When the reaction Cu(CF2C(O)CHC(CF3)O)(cod)* → Cu(cod)* + CF2C(O)CHC(CF3)O* on Al/Cu-terminated η2-CuAl(001) (axes b < c < a) (cod: 1,5-cyclooctadiene) is calculated with rev-vdW-DF2, the d_TS(Cu-O), breaking bond is 2.77 Å, the magnitude of the TS imaginary frequency with the slab atoms held fixed is 49 cm⁻¹, the Q_ads^TS (Bader, net) is -1.62 e and the E_ZPE(TS) − E_ZPE(IS) is 0.02 eV.